Calculated properties

Q: What does r2SCAN with spin–orbit coupling give for cubic Tl2MnCl6 (Fm-3m)?
A: The magnetic anisotropy constant is -0.0056 MJ/m³ and the magnetic anisotropy energy is -0.0078 meV per magnetic atom.

Q: What does r2SCAN+rVV10 give for monoclinic Ba2ZnBiP (P21/m)?
A: The mean Bader basin volume (Ba) is 30.6 Å³, the mean Bader basin volume (Zn) is 21.6 Å³, the mean Bader basin volume (Bi) is 53.6 Å³ and the mean Bader basin volume (P) is 36.3 Å³.

Q: What does r2SCAN give for orthorhombic WCrIr2 (Pmm2)?
A: The energy of formation is -0.3 eV per atom.

Q: What does r2SCAN shifted to the HSE06 gap give for monoclinic LaPN2 (C2/c)?
A: The calculated onset above band gap is 0.86 eV, the onset of direct absorption at 10 per μm is 2.99 eV, the direct absorption at 589 nm is 0.00 per μm and the efficiency of an ideal solar cell 0.5 μm thick by direct absorption is 5.9 %.

Task: estimate the r2SCAN result for tetragonal Y2Pt4ZnSi3 (P-4m2).
Answer: plasma frequency 4.61 eV, rms Fermi velocity 5.69 ×10⁵ m/s, resistivity times mean free path 13.4 ×10⁻¹⁶ Ω m², lowest plasma frequency 3.20 eV, highest plasma frequency 5.18 eV and resistivity times mean free path along best axis 10.6 ×10⁻¹⁶ Ω m²

Task: estimate the r2SCAN result for hexagonal Hf6CoGe2 (P-62m).
Answer: electrons per atom (filled shells, Hf 5d) 3.1, band centre from the Fermi level (filled shells, Hf 5d) -1.80 eV, electrons per atom (filled shells, Co 3d) 7.9, band centre from the Fermi level (filled shells, Co 3d) -2.08 eV, electrons per atom (filled shells, Ge 4s) 1.3 and band centre from the Fermi level (filled shells, Ge 4s) -8.98 eV

Task: estimate the r2SCAN+rVV10 result for orthorhombic NaAgC5O5·2H2O (Pbcm).
Answer: electrons per atom (filled shells, Ag 4d) 9.9, band centre from the valence band top (filled shells, Ag 4d) -1.81 eV, electrons per atom (filled shells, H 1s) 0.4, band centre from the valence band top (filled shells, H 1s) -7.53 eV, electrons per atom (filled shells, C 2p) 2.2 and band centre from the valence band top (filled shells, C 2p) -6.51 eV

Task: estimate the r2SCAN result for tetragonal La2Rh3PdSb4 (P-4m2).
Answer: mean Bader charge (La) 1.60 e, mean Bader charge (Rh) -0.86 e, mean Bader charge (Pd) -0.61 e and mean Bader charge (Sb) 0.00 e

Task: estimate the HSE06 result for cubic Ra2TaMoO6 (Fm-3m).
Answer: sizes of the largest moments within atomic spheres (Mo) 1.70 μB

Q: What does r2SCAN give for SrMgAg4 (F-43m)?
A: The bulk modulus is 62 GPa.

Q: What does r2SCAN give for orthorhombic CaFe2SiC (Cmcm)?
A: The shear modulus is 66.5 GPa, the Young's modulus is 167 GPa, the Poisson ratio is 0.26, the density is 4.71 g/cm³, the hydrostatic bulk modulus is 113 GPa and the universal anisotropy index is 1.3.

Task: estimate the r2SCAN result for CsIrO4 (C2/c).
Answer: calculated least direct gap 0.79 eV and calculated band gap with spin-orbit coupling 0.80 eV

Q: What does r2SCAN+U give for Sr4MnRuO8 (P4/mmm)?
A: The energy of formation is -2.6 eV per atom.

Q: What does r2SCAN give for ScAuSi (P63mc)?
A: The states at the Fermi level per eV per atom of its element (Sc 3d) is 0.33, the states at the Fermi level per eV per atom of its element (Au 5d) is 0.029 and the states at the Fermi level per eV per atom of its element (Si 3p) is 0.041.

Q: What does r2SCAN+U give for tetragonal FeSnSbO6 (P42nm)?
A: The quadrupole coupling size (Sb) is 61.1 MHz and the highest NQR line (Sb) is 17.7 MHz.

Q: What does r2SCAN+rVV10 give for La5IrSe4 (I4/mmm)?
A: The wavelength (dip in reflectance) is 670 nm and the reflectance (dip in reflectance) is 20 %.